First-principles data

| Compound | Symmetry | Case | Functional | Remark | Result |
|---|---|---|---|---|---|
| alpha-Al2O3 | R-3c | Ca on Al's site next to Zr on Al's site, charge +1, spin 1/2, about C1 symmetry, nucleus: O with 3 Al at 1.86 to 1.93 Å, 1 O at 2.12 Å and 1 Ca at 2.13 Å, 2.12 Å from the atom with the most spin | r2SCAN on HSE06 geometries | in a test radical the isotropic part was over 25% off the all-electron value | a_iso(¹⁷O) -84.6 MHz; anisotropic part b of the ¹⁷O hyperfine interaction (A∥ = a_iso + 2b) -67.7 MHz |
| 2H-WS2 (P63/mmc) with a substitutional Os_W density of 7.7×10²⁰ cm⁻³ (4.17% of the W sublattice) | - | bulk layered crystal, periodic array of neutral dopants, at the undoped r2SCAN+rVV10 lattice, site symmetry mm2, no spin-orbit coupling | r2SCAN on r2SCAN+rVV10 geometries | not checked against measurements | height of the conduction valley at 0.25 of the K-to-H distance above the conduction band minimum in the pristine host 0.168 eV; Δ(E_valley − E_CBM) on doping for the conduction valley at fraction 0.25 from K toward H 0.033 eV |